Calculated properties

compound	system	method	remark	²⁷Al quadrupolar coupling constant [MHz]	electric field gradient asymmetry parameter	net unpaired spin inside the atomic Voronoi polyhedron [electrons]	local s-channel spin population (PAW-sphere projection) [electrons]	p-projected spin magnetization within the atom's PAW sphere [electrons]	d contribution to the site's PAW-sphere spin magnetisation [electrons]
wurtzite aluminum nitride	B(Al)–B(Al), charge -1, spin 1/2, about C1 symmetry, nucleus: Al with 4 N at 1.88 to 2.01 Å, 3.18 Å from the atom with the most spin	hybrid DFT (HSE06)	this charge is never the stable one	8.19	0.31	0.021	0.009	0.007	0.001